First-principles data

1. Sr2Ir2Sn [C2/c], (100) surface, 9.9 Å film: HSE06 hybrid DFT calculated energy gap 0.00 eV